At the r2SCAN-D4//ωB97X-D3(BJ) level, the gas-phase ion-pair formation e⁻ + SnH3I → SnH3⁺ + I⁻ + e⁻ (remark: not checked against measurements) shows a thermochemical threshold energy at 0 K of 7.46 eV. According to rev-vdW-DF2 on r2SCAN+rVV10 geometries, the reaction Al-O + H2S → Al-SH + H-O of one molecule with one Al-O bond in glassy Al2O3 (breaking one 1.88 Å bond picked so that both TS and product lie low in energy, where the target Al has 5 bonds to O and the outgoing O has 3 to Al, the breaking one meeting the others at 94° and 131°) (remark: barely checked against measurements; a learned potential made the glass; other bonds change too; probably about 0.2 eV too low, to judge by coupled cluster on molecules; the search is unsure in glasses with a metal; the attacked bond doesn't fully break; a higher saddle may lie on the way) has a transition-state energy (relative to the free gas and the empty glass) of 0.96 eV and an activation barrier (from the molecule's lowest state beside the bond) of 0.33 eV. According to r2SCAN, Al vacancy in Os2Al3 (space group I4/mmm) (remark: not checked against measurements; uses lower magnetic states in which it wasn't relaxed) has a migration volume (in the basal plane) of 0.1 Å³, a Vineyard attempt frequency (in the basal plane) of 11 THz and a magnitude of the saddle's imaginary frequency (in the basal plane) of 4.8 THz. According to HSE06 on r2SCAN+rVV10 geometries, rutile TiO2 with 2 Sc for Ti and 1 O vacancy in 8 formula units (lowest arrangement found, (001) film at +2% biaxial strain, space group Imm2) (remark: not checked against measurements) has a theoretical band gap of 3.93 eV. According to LAK on r2SCAN geometries, a Zn atom (bonded to 4 O; 3.25 Å from the defect) at an O vacancy holding one H (charge +1; as H on metal; the missing O was bonded to 2 In and 1 Ga; nearest metals Ga at 1.8 Å, In at 2.3 Å, In at 2.7 Å, Zn at 3.2 Å and In at 3.5 Å) in low-density amorphous structure of InGaZnO4 at 4.75 grams per cubic centimetre (remark: such values missed their lab check; a learned potential made the glass) has a quadrupole coupling C_Q of ⁶⁷Zn of 14.4 MHz. At the optB88-vdW//rev-vdW-DF2 level, the decomposition SiHI* → SiH* + I* over MnP-structured RhSi (011), Si termination, axes b < a < c (remark: the same calculation in rev-vdW-DF2 missed its lab check) shows an activation barrier from the adsorbed reactant of 0.30 eV. At the r2SCAN+rVV10 level, a self-supporting (001)-cut sheet of tetragonal anatase (I41/amd) TiO2 made up of 6 layers of cations (cell: 2×2, cell area: 57 Å², HCl uptake: 3 per face per cell) (remark: not checked against measurements; sensitive to the arrangement of H) shows a mean bond length of O bound to 3 cations (at the face with the lower vacuum level) of 1.95 Å, a mean Bader charge of O bound to 3 cations (at the face with the lower vacuum level) of -1.18 e, a mean bond length of OH bound to 2 cations (at the face with the lower vacuum level) of 2.05 Å, a mean Bader charge of OH bound to 2 cations (at the face with the lower vacuum level) of -0.63 e, a mean bond length of H2O bound to 1 cation (at the face with the lower vacuum level) of 2.13 Å and a mean Bader charge of H2O bound to 1 cation (at the face with the lower vacuum level) of 0.03 e. At the ωB97X-D3(BJ) level, gaseous GeCl(OH)3 (name: chlorotrihydroxygermane) shows a Ge-Cl distance of 2.141 Å, a Ge-O distance (center to ligand) of 1.748 Å, a Cl-Ge-O angle of 110 degrees and a O-Ge-O angle of 109 degrees. At the ωB97X-D3(BJ) level, gaseous LaCl3⁻ (doublet, anion of: lanthanum trichloride) shows a Hirshfeld charge on the La atom of 0.26 e, a Hirshfeld charge on each Cl atom of -0.42 e, a Hirshfeld spin population on the La atom of 0.95 and a Hirshfeld spin population on each Cl atom of 0.02. At the LAK + defect scattering theory level, a H interstitial defect (H_i) in nickel silicide NiSi2 (space group Fm-3m, cubic) (remark: not checked against measurements; the real crystal may never be dilute in its defects; another form may be the real one) shows a residual resistivity in the dilute limit of 0.570 μΩ cm per at.%. At the transition-state theory on r2SCAN+rVV10 (no better than guessing on published processes) level, the initial uptake of HfCl4 after the inhibitor dichlorodimethylsilane (100 Pa; a layer with a one-molecule gap in each cell wherever it stays) on bare tungsten(110) versus amorphous SiO2, OH coverage 4.1 nm⁻² (under 10 Pa of precursor) (remark: this method missed its lab check on sticking probabilities; first steps on ideal surfaces, not a film's selectivity; one patch of a glass that a learned potential made; the slab has a lower form; this approach missed its lab check on selectivity; uptake on W(110) may be too high) shows a log10 of the uptake rate on W(110) over that on SiO2 (150 °C) of 0.0, a log10 of the uptake rate on W(110) over that on SiO2 (250 °C) of 0.0 and a log10 of the uptake rate on W(110) over that on SiO2 (350 °C) of 0.0. At the binary-encounter-Bethe (BEB) theory on Hartree-Fock orbitals with an ωB97M-V threshold level, gaseous ZnCl2(NHMe2) (name: dichloro(dimethylamine)zinc) (remark: not checked against measurements) shows a total electron-impact ionization cross section at 100 eV of 16.5 Å², a total electron-impact ionization cross section at 200 eV of 13.3 Å², a total electron-impact ionization cross section at 500 eV of 8.04 Å² and a total electron-impact ionization cross section at 1000 eV of 4.98 Å². According to detailed balance with unit sticking on rev-vdW-DF2, MoBr4 on Si-terminated tetragonal MoSi2(112) (remark: this method missed its lab check on binding energies) has a log10 of the desorption rate constant in s⁻¹ (200 °C) of -13.0, a log10 of the desorption rate constant in s⁻¹ (300 °C) of -7.7 and a log10 of the desorption rate constant in s⁻¹ (400 °C) of -4.0. According to r2SCAN+rVV10, Cs/1H-WS2 monolayer with one upper-face S monovacancy (one Cs atom, no substrate) (remark: not checked against measurements) has a barrier to pass through the sheet from where it lands (from above) of 13.47 eV and a barrier to pass through the sheet from where it lands (from below) of 13.05 eV. At the r2SCAN+rVV10 level, Y-substituted wurtzite AlN (25% cation-site substitution) (fully relaxed, single Al36Y12N48 SQS, single domain) (remark: not checked against measurements) shows a piezoelectric constant e33 of 1.92 C/m², a piezoelectric constant e31 of -0.77 C/m², a piezoelectric constant e15 of -0.42 C/m² and a piezoelectric constant e31,f of a clamped film of -1.64 C/m². According to ωB97M-V//ωB97X-D3(BJ), the gas-phase dissociative ionization e⁻ + SiF2(OSiMe3) → SiF2 + OSiMe3⁺ (rearranged) + 2 e⁻ (remark: not checked against measurements) has a thermochemical threshold energy at 0 K of 9.43 eV. According to r2SCAN (VASP), Sn on Si's site at the extrinsic stacking fault on (111) in Si (space group Fd-3m) (charge 0) has a relaxation volume (far from the fault) of 11.7 Å³. At the r2SCAN+rVV10//rev-vdW-DF2 level, CH2C/PtSi(011), Si-terminated, axes b < a < c (remark: the same calculation in rev-vdW-DF2 missed its lab check; the surface itself rearranges) shows a formation energy (against CH4(g) and H2(g)) of 3.24 eV. According to r2SCAN+rVV10, SF4 on O-precovered Ir(111) (quarter monolayer, fcc hollows, 2×2 periodicity) (adsorbed without dissociation, 0.98/nm²) (remark: at best metastable, as a reacted form is lower in r2SCAN+rVV10) has a deformation energy of the surface of 0.41 eV, a deformation energy of the adsorbate of 0.08 eV, an interaction energy of the deformed adsorbate and surface of -1.31 eV, a nonlocal dispersion term of the adsorption energy of -0.42 eV, a zero-point energy change on adsorption of 0.05 eV and a highest harmonic wavenumber of the adsorbate of 810 cm-1. At the r2SCAN+rVV10 level, the ligand transfer O* + SOCl2 → O-SOCl* + Cl*, which hands Cl to a top Y atom (originally bonded to 5 O) on clean Y2O3(111), bixbyite (D5_3) structure (periodic surface cell, 1.94 nm² in area) (remark: not checked against measurements; the ligand ends on another atom) shows a reaction energy (from the separated reactants to the product, at the best site found) of -4.14 eV. At the harmonic transition-state theory on r2SCAN+rVV10//rev-vdW-DF2 level, the reaction CH2N(C)CHC* → CH2NC* + CHC* on Ni-terminated δ-Ni2Si(100) (axes b < a < c) (remark: the same calculation in rev-vdW-DF2 missed its lab check on barriers) shows a log10 of the forward rate constant in s⁻¹ (200 °C) of 7.5, a log10 of the forward rate constant in s⁻¹ (300 °C) of 8.6, a log10 of the forward rate constant in s⁻¹ (400 °C) of 9.3 and a log10 of the backward rate constant in s⁻¹ (300 °C, per site at unit coverages) of -0.2. At the HSE06 level, a Mg–vacancy defect pair (MgSi–VC) in 4H-SiC (space group P63mc, hexagonal) (4H polytype, charge -1, spin 1/2, on the hexagonal site of C and the quasi-cubic site of Si, about Cs symmetry, nucleus: Si with 3 C at 1.88 Å, with the most spin) (remark: the isotropic part lacks core polarization) shows a principal ²⁹Si hyperfine value (smallest in size) of -297 MHz, a principal ²⁹Si hyperfine value (middle in size) of -298 MHz and a principal ²⁹Si hyperfine value (largest in size) of -449 MHz. According to r2SCAN + T-matrix and Boltzmann transport, C on O's site in β-Ga2O3 (space group C2/m) (threefold (two tetrahedral Ga neighbors) O site, neutral, C relaxed off the site, 1e20 defects/cm³) (remark: this method missed its lab check) has a mean phonon-defect scattering rate (1.5 THz) of 0.99 ns⁻¹, a mean phonon-defect scattering rate (2 THz) of 4.9 ns⁻¹, a mean phonon-defect scattering rate (3 THz) of 15 ns⁻¹, a mean phonon-defect scattering rate (4 THz) of 65 ns⁻¹ and a mean phonon-defect scattering rate (6 THz) of 83 ns⁻¹. At the BEEF-vdW on rev-vdW-DF2 geometries level, an ordered monolayer of the phosphonic acid C4H11O3P (R-PO(OH)2 → RPO3H* + H*, R = butyl, H* on a surface anion) on bare monoclinic HfO2(-111) (remark: this kind of calculation missed its lab check; at one density or more, a proton has passed between the heads, so the equation gives their average form; at one density or more, protons moved, so the layer isn't quite the equation's product) shows a packing density with the lowest energy per molecule (out of 2.29 and 4.58) of 2.29 molecules/nm². According to RPBE//r2SCAN+rVV10, the reaction Li* + F* + CH4(g) → Li(CH3)* + HF(g) at a top Li atom (originally bonded to 5 F) on LiF(100) (1.18 nm² cell) (remark: not checked against measurements) has a reaction energy of the ligand's uptake of 3.62 eV. According to ωB97M-V/SMD//B3LYP-D4, H3PO4-mediated Ga–As bond scission in the GaAs model cluster Ga(OH)2(H2O)-AsH2 in water (explicit solvation by 3 further H2O, 1 mol dm⁻³ etchant, mechanism in which the metal first coordinates the new ligand) (remark: this method missed its lab check; includes the metal's uptake of water; the metal may hold too few waters) has an electronic energy of the reactant complex relative to the separated reactants of -95.9 kJ/mol, an electronic energy of the first transition state relative to the separated reactants (Ga-O forms) of -68.2 kJ/mol, an electronic energy of the first intermediate relative to the separated reactants (with the bond whole and a new group other than water on the metal) of -115.4 kJ/mol, an electronic energy of the second transition state relative to the separated reactants (2 H transfers) of -29.1 kJ/mol, an electronic energy of the second intermediate relative to the separated reactants (with the bond whole and a new group other than water on the metal) of -69.7 kJ/mol and an electronic energy of the third transition state relative to the separated reactants (Ga-As breaks) of -73.5 kJ/mol. According to a collision-limit estimate on r2SCAN-D4//PBE0-D3(BJ), the gas-phase reaction Si(OMe)3(OiPr) → Si(OMe)2(OiPr) + OMe (remark: not checked against measurements) has a log10 of an upper bound on the high-pressure rate constant in s⁻¹ (200 °C) of -33.5, a log10 of an upper bound on the high-pressure rate constant in s⁻¹ (300 °C) of -24.2 and a log10 of an upper bound on the high-pressure rate constant in s⁻¹ (400 °C) of -17.7. At the rev-vdW-DF2 level, a fully strained (unrelaxed in-plane) epitaxial Pt layer on Ag(100) (remark: the same calculation in r2SCAN+rVV10 missed its lab check on wetting) shows an energy per atom to add monolayer 1 from the unstrained bulk metal (negative if it wets) of 0.64 eV, an energy per atom to add monolayer 2 from the unstrained bulk metal of 0.10 eV, an energy per atom to add monolayer 3 from the unstrained bulk metal of -0.02 eV, a change in surface energy from the first monolayer, against the bulk metal of 1.22 J/m² and an energy per atom to bury the first monolayer under the substrate's top layer of -0.56 eV. According to r2SCAN+rVV10, wurtzite GaN with 4.17% Zn and 4.17% Ge on the cation sublattice (stress-free, Ga44Zn2Ge2N48 SQS supercell, one configuration) has an effective coordination number of Ga of 4.0, a mean bond length of Ga of 1.943 Å, an effective coordination number of Zn of 4.0, a mean bond length of Zn of 2.016 Å, an effective coordination number of Ge of 4.0 and a mean bond length of Ge of 1.878 Å. At the LDA level, the Ruddlesden-Popper phase Ba2ZrO4 (single-domain (001) film, 0% epitaxial strain, P42/ncm phase, parent Ruddlesden-Popper axes a ≤ b, T = 0 K, fixed strain) (remark: not checked against measurements; functionals give different space groups) shows a mean static permittivity of 36.2, a static permittivity normal to the film of 19.8, a static permittivity along a of 44.4, a static permittivity along b of 44.4 and a static permittivity along c of 19.8. At the r2SCAN level, Re impurity at the Sigma 3 (112) symmetric tilt boundary about [1-10] in bcc W (1 solute atom per 0.74 nm²) (remark: only its sign was checked against measurements) shows a Rice-Wang change in the work of separation per solute atom (negative if embrittling) (solute at its most stable site on either fracture surface) of -0.16 eV and a change in the work of separation per area (solute at its most stable site on either fracture surface) of -0.03 J/m². According to ωB97X-D3(BJ), gaseous HfCl4(OMe2)⁻ (doublet, anion of: tetrachloro(dimethyl ether)hafnium) has a zero-point energy of 2.354 eV.